First-principles data

| compound | system | functional | remark | result |
|---|---|---|---|---|
| amorphous indium gallium zinc oxide (In:Ga:Zn = 3:1:1 in atomic ratio) with interstitial hydrogen | structure 4, 168 atoms per cell, EF = EC, μ = ½E(H₂) | HSE06 (relaxed in HSE06) | a learned potential made the glass; not checked against measurements | formation energy of the energetically most favourable site, charge +1 -1.08 eV; formation energy of the charge -1 defect at its most stable site, with only hydrides counted in the -1 state 0.92 eV |
| the reaction cyclo[CH(SiCl2)CHCHCHCH]* → cyclo[CH(SiCl)CHCHCHCH]* + Cl* on Sc/Si-terminated ScSi(010) (axes c < a < b) | - | optB88-vdW//rev-vdW-DF2 | the same calculation in rev-vdW-DF2 missed its lab check; the program warned about an electronic state; the saddle is mainly another motion than the bond's breaking; further bonds break past the saddle | transition-state energy relative to the adsorbed reactant 0.47 eV |